Simulation summary

* ordered LaGa0.5Al0.5O3 in R-3: r2SCAN ΔHf -3.29 eV per atom
* GeSi5C6 in P3m1: r2SCAN+rVV10 ΔHf -0.20 eV per atom
* BaSrGe (barium strontium germanide) in Pnma: r2SCAN ΔHf -0.66 eV per atom
* half-Heusler ScPtSb in F-43m: r2SCAN ΔHf -1.31 eV per atom